Computed values

| formula | space group | system | method | remark | result |
|---|---|---|---|---|---|
| monoclinic Ru₇Pb₃ | C2/m | - | r²SCAN | - | DOS within ~0.2 eV of E_F 1.162 states/eV per atom |
| tetragonal HfZrIr₂Co₂In₂ | P4̄m2 | - | r²SCAN | - | DOS within ~0.2 eV of E_F 0.321 states/eV per atom; spin polarisation in the vicinity of the Fermi level 74.58 %; modulus of rigidity (Hill average) 75.74 GPa; Young's modulus (Voigt–Reuss–Hill average) 198.7 GPa; C11 293.8 GPa; C12 91.98 GPa |
| tetragonal MgPd₅Sn | P4/mmm | - | LAK | - | DOS within ~0.2 eV of E_F 0.494 states/eV per atom |
| trigonal In₂Si₇ | P3̄1m | - | r²SCAN | - | DOS within ~0.2 eV of E_F 0.364 states/eV per atom |
| alpha-Ti | P63/mmc | +6.75% shear strain between [0001] and [11-20] | rSCAN | doubtful: the average over energy may be far from the value at the Fermi level itself, and can even change the other way | DOS within ~0.2 eV of E_F 1.014 states/eV per atom |
| tetragonal Ca₂MgHg₄Ga₃ | P4̄m2 | - | BLYP | - | DOS within ~0.2 eV of E_F 0.407 states/eV per atom |
| tetragonal Hf₃FeRh₂ | P4/mmm | biaxially strained by +2.4% in the (001) plane | HSE06 | - | DOS within ~0.2 eV of E_F 0.378 states/eV per atom; spin polarisation in the vicinity of the Fermi level 24.15 %; largest atomic spin magnetic moment 2.063 μ_B |
| monoclinic NiAu₂ | C2/m | - | PBEsol | - | DOS within ~0.2 eV of E_F 0.828 states/eV per atom; spin polarisation in the vicinity of the Fermi level -39.27 %; modulus of rigidity (Hill average) 40.69 GPa; Young's modulus (Voigt–Reuss–Hill average) 113.7 GPa; largest atomic spin magnetic moment 0.298 μ_B; Voigt-Reuss-Hill Poisson ratio ν_VRH 0.398 |
| Pd5Sn | C2/m | - | PBEsol | - | DOS within ~0.2 eV of E_F 0.601 states/eV per atom |
| tetragonal AgPtCuAl₅ | P4mm | uniaxially strained by -0.75% along [001] | TM | - | DOS within ~0.2 eV of E_F 0.302 states/eV per atom |
| trigonal PtPd₂Te₃Se₃ | P3m1 | - | r²SCAN | - | DOS within ~0.2 eV of E_F 0.394 states/eV per atom |
| rhombohedral Co₅In₂Ni | R3m | biaxially strained by +2% in the (101̄0) plane | HSE06 | - | DOS within ~0.2 eV of E_F 0.241 states/eV per atom; spin polarisation in the vicinity of the Fermi level -13.84 %; largest atomic spin magnetic moment 2.336 μ_B |
| tetragonal CuZrP₂ | P4/nmm | 3 GPa | WC | - | DOS within ~0.2 eV of E_F 0.328 states/eV per atom |
| Ag2Cu2Al | Imm2 | - | LDA | - | DOS within ~0.2 eV of E_F 0.268 states/eV per atom |
| hexagonal Co₂Ge | - | - | LAK | - | DOS within ~0.2 eV of E_F 0.823 states/eV per atom |
| tetragonal InGaAlP₃ | I4mm | in the InGaAlAs₃ lattice | vdW-DF-cx | - | DOS within ~0.2 eV of E_F 0.356 states/eV per atom |
| BeHgCuSe3 | Imm2 | on the lattice of BeHgCuS3 | BEEF-vdW | - | DOS within ~0.2 eV of E_F 0.304 states/eV per atom |
| rhombohedral IrNiSi₄ | R3̄m | uniaxially strained by -0.8% along [0001] | LDA | - | DOS within ~0.2 eV of E_F 0.234 states/eV per atom; strain energy 0.543 meV/atom; tension-positive uniaxial stress -1.633 GPa |
| CsCl-type InSe | Pm-3m | - | MS0 | - | DOS within ~0.2 eV of E_F 0.334 states/eV per atom; mean magnitude of the group velocity on the Fermi surface 8.712 10⁵ m/s |
| tetragonal Pt₄AuZn₃ | I4/mmm | - | r²SCAN | - | DOS within ~0.2 eV of E_F 0.285 states/eV per atom |
| rhombohedral LiOsBr₆ | R3̄m | 1 GPa | AM05 | - | DOS within ~0.2 eV of E_F 0.992 states/eV per atom |
| orthorhombic Nb₆Cr₂Sn | Imm2 | biaxially strained by +1.5% in the (001) plane | MS2 | - | DOS within ~0.2 eV of E_F 1.012 states/eV per atom |
| monoclinic ordered PtSi₀.₂₅Ge₀.₇₅ | Pm | - | PBEsol | - | DOS within ~0.2 eV of E_F 0.242 states/eV per atom |
| D0a MoNi₃ | - | biaxially strained by +1.2% in the (010) plane | SOGGA11 | - | DOS within ~0.2 eV of E_F 0.767 states/eV per atom |
| orthorhombic MnIr₃Pd | Imm2 | in the MnCo₃Pd lattice | PBEsol | - | DOS within ~0.2 eV of E_F 0.883 states/eV per atom |
| W2AlC | P63/mmc | +3.38% shear strain between [11-20] and [0001] | r²SCAN | - | DOS within ~0.2 eV of E_F 0.619 states/eV per atom; strain energy 6.647 meV/atom; τ 4.640 GPa |
| orthorhombic CoPt₂AgAl₄ | Pmmm | - | r²SCAN | - | DOS within ~0.2 eV of E_F 0.276 states/eV per atom; spin polarisation in the vicinity of the Fermi level -5.03 %; largest atomic spin magnetic moment 1.133 μ_B |
| LaIrPd | Imma | +1.5% biaxial strain in the (001) plane | PBEsol | - | DOS within ~0.2 eV of E_F 0.642 states/eV per atom; strain energy 4.172 meV/atom; direction-averaged in-plane stress σ_ip (positive for tension) 2.278 GPa |
| FeIr4In3 | P4/mmm | -2.4% biaxial strain in the (001) plane | GAM | doubtful: it relaxed to a cell whose proportions differ from the given one's by over 8% | DOS within ~0.2 eV of E_F 0.429 states/eV per atom; spin polarisation in the vicinity of the Fermi level -31.96 %; largest atomic spin magnetic moment 3.426 μ_B; strain energy 3.594 meV/atom; direction-averaged in-plane stress σ_ip (positive for tension) -1.623 GPa |
| monoclinic MoPt₂Se₆ | C2/m | - | rev-vdW-DF2 | - | DOS within ~0.2 eV of E_F 0.390 states/eV per atom; spin polarisation in the vicinity of the Fermi level 41.79 %; largest atomic spin magnetic moment 1.335 μ_B |
| monoclinic Sc₃Te₂S₂ | C2/m | - | MS0 | - | DOS within ~0.2 eV of E_F 0.301 states/eV per atom |
| tetragonal URuGa₅ | P4/mmm | - | PBEsol+SOC | not the ground state | DOS within ~0.2 eV of E_F 0.882 states/eV per atom; largest atomic spin magnetic moment 0.925 μ_B; maximum on-site orbital magnetic moment (absolute value) 1.009 μ_B |